Calculated properties

1. ScGeTe₃, sheet: DFT (PBEsol) mean density of states in a window of roughly ±0.4 eV centred on E_F 0.441 states/eV per atom